LDA run on tetragonal PbTiO3 (P4mm) finished: formation energy = -2.59 eV per atom [observed: formation enthalpy = -2.4765 eV/atom (298 K)]
r2SCAN run on Ga4SeS3, freestanding sheet, uniaxial strain of +1.6% in the sheet plane, transverse to the shortest primitive vector, no Poisson relaxation (remark: doubtful) finished: hole mass (harmonic mean over directions) = 3.902 m_e
MS2 run on MgSn5O6 (P4mm), +0.8% biaxial strain in the (001) plane finished: hole mass (harmonic mean over directions) = 1.369 m_e
r2SCAN run on Hf2TiGeO8 (P2), [001] axis strained by +1.5%, remaining dimensions unchanged (remark: doubtful) finished: hole mass (harmonic mean over directions) = 2.903 m_e
TPSS run on VTaC2 (R-3m) finished: density of states within about 0.2 eV of the Fermi level = 0.407 states/eV per atom, mean Fermi velocity = 4.966 10⁵ m/s
PBEsol run on BiVBr6, freestanding sheet, uniaxially strained by +2% along a shortest lattice vector finished: electron affinity = 5.44 eV
WC run on Ba6GeSnO2 (P4/mmm), at the lattice parameters of Ba6PbSnO2 finished: computed band gap = 0.00 eV
PBE run on Ir2RhNiAl4 (P4mm), +2.25% biaxial strain parallel to (001) finished: density of states within about 0.2 eV of the Fermi level = 0.328 states/eV per atom, energy relative to the unstrained cell = 7.374 meV/atom, mean in-plane stress, positive in tension = 5.010 GPa
PBEsol run on SrCoTeO2 (P4/mmm) (remark: doubtful: it includes the strain energy of another functional's geometry) finished: formation energy = -0.67 eV per atom
LDA run on GaAl3P3As (R3m), uniaxial [0001] strain of +1% finished: hole mass (harmonic mean over directions) = 0.284 m_e
TPSS run on In4NAs3 (Pmm2) finished: density of states within about 0.2 eV of the Fermi level = 0.044 states/eV per atom
PBE run on BaCaSn2O6 (P4mm) (remark: doubtful) finished: hole mass (harmonic mean over directions) = 1.579 m_e